Calculated properties

With HSE06, we obtain for As on Ga's site in wurtzite GaN [P63mc] (charge +1, spin 1/2, about C3v symmetry, nucleus: Ga with 4 N at 1.93 to 2.01 Å, 3.86 Å from the atom with the most spin, mean of 6 alike) (remark: this charge is never the stable one) a quadrupole coupling eQVzz/h of ⁶⁹Ga of 18.4 MHz, a field-gradient asymmetry η of 0.20, a net spin on the atom (in its Voronoi cell) of 0.000 electrons, a net s spin on the atom (in its PAW sphere) of -0.001 electrons and a net p spin on the atom (in its PAW sphere) of -0.001 electrons.
Calculations on a Zn antisite on the Ga site paired with Si replacing Ga in IGZO [P2/m] (Ga and Zn ordered in rows, charge +1, spin 1/2, about C1 symmetry, nucleus: Ga with 5 O at 1.85 to 2.14 Å, 1.94 Å from the atom with the most spin) with HSE06 yield a quadrupole coupling eQVzz/h of ⁶⁹Ga of 18.1 MHz, a field-gradient asymmetry η of 0.85, a net spin on the atom (in its Voronoi cell) of -0.011 electrons, a net s spin on the atom (in its PAW sphere) of -0.004 electrons, a net p spin on the atom (in its PAW sphere) of -0.009 electrons and a net d spin on the atom (in its PAW sphere) of -0.001 electrons.
With DD-PBE0 on HSE06 geometries, we obtain for As replacing O in monoclinic gallium(III) oxide (charge 0, spin 1/2, on the O site with 3 Ga at a mean 1.91 Å, about Cs symmetry, nucleus: Ga with 3 O at 1.83 to 1.84 Å and 1 As at 2.26 Å, 2.26 Å from the atom with the most spin) (remark: this charge is never the stable one) a quadrupole coupling eQVzz/h of ⁶⁹Ga of -6.32 MHz and a net spin on the atom (in its Voronoi cell) of 0.011 electrons.